Formula & Functional & Remark & Decadic logarithm of k∞ in s⁻¹ at a temperature of 200 °C & Decadic logarithm of k∞ in s⁻¹ at a temperature of 300 °C & Decadic logarithm of k∞ in s⁻¹ at a temperature of 400 °C \\
\hline
the gas-phase reaction TiH(OiPr)3 → Ti(OiPr)2 + iPrOH & transition-state theory on PBE0-D3(BJ) & not checked against measurements; the saddle lies below the separated products; the products need a change of spin & -13.0 & -8.4 & -5.2 \\
gas-phase reaction AsH2(NEtMe) → AsH + HNEtMe & transition-state theory on ωB97M-V//PBE0-D3(BJ) & not checked against measurements; the products need a change of spin & -6.5 & -3.0 & -0.6 \\
gas-phase reaction SiH3(NEt2) → SiH2 + HNEt2 & transition-state theory on r2SCAN-D4//PBE0-D3(BJ) & not checked against measurements; the saddle lies below the separated products & -15.0 & -10.1 & -6.5 \\
gas-phase reaction SiH2(NEt2)2 → SiH3(NEt2) + EtN=CHMe & transition-state theory on PBE0-D3(BJ) & not checked against measurements & -19.2 & -13.6 & -9.6 \\
gas-phase reaction Hf(iBu)(OMe)3 → HfH(OMe)3 + Me2C=CH2 & transition-state theory on PBE0-D3(BJ) & not checked against measurements & -1.7 & 0.9 & 2.8 \\
the gas-phase reaction ZrCl3(O2CH) → ZrHCl3 + CO2 & transition-state theory on ωB97M-V//PBE0-D3(BJ) & not checked against measurements; the saddle lies below the separated products & -6.3 & -2.9 & -0.5 \\
gas-phase reaction SeHPh → Se + C6H6 & transition-state theory on ωB97M(2)//PBE0-D3(BJ) & not checked against measurements; the program warned about an electronic state; the products need a change of spin & -8.9 & -5.1 & -2.5 \\
gas-phase reaction SiCl3(NEtMe) → SiHCl3 + MeN=CHMe & transition-state theory on ωB97M-V//PBE0-D3(BJ) & not checked against measurements & -18.8 & -13.2 & -9.3 \\
the gas-phase reaction BH2(NiPr2) → BH + HNiPr2 & transition-state theory on CCSD(T)//PBE0-D3(BJ) & not checked against measurements; the saddle lies below the separated products & -34.8 & -26.3 & -20.3 \\
gas-phase reaction Si(NMe2)3(OEt) → SiH(NMe2)3 + MeCHO & transition-state theory on CCSD(T)//PBE0-D3(BJ) & not checked against measurements & -21.0 & -15.0 & -10.8 \\
the gas-phase reaction P(tBu)3 → PH(tBu)2 + Me2C=CH2 & transition-state theory on r2SCAN-D4//PBE0-D3(BJ) & not checked against measurements & -13.7 & -8.8 & -5.4 \\
the gas-phase reaction Y(iBu)3 → YH(iBu)2 + Me2C=CH2 & transition-state theory on ωB97M(2)//PBE0-D3(BJ) & not checked against measurements; the saddle lies below the separated products & 5.9 & 7.2 & 8.1 \\
gas-phase reaction Sn(iPr)Cl3 → SnHCl3 + propene & transition-state theory on ωB97M-V//PBE0-D3(BJ) & not checked against measurements & -21.9 & -15.7 & -11.4 \\
gas-phase reaction SeH(iPr) → SeH2 + propene & transition-state theory on r2SCAN-D4//PBE0-D3(BJ) & not checked against measurements & -9.7 & -5.6 & -2.7 \\
the gas-phase reaction S(OMe)2 → SH(OMe) + HCHO & transition-state theory on PBE0-D3(BJ) & not checked against measurements & -21.8 & -15.6 & -11.3 \\
gas-phase reaction SiH3(NsBu2) → SiH(NsBu2) + H2 & transition-state theory on CCSD(T)//PBE0-D3(BJ) & not checked against measurements & -14.9 & -10.0 & -6.5 \\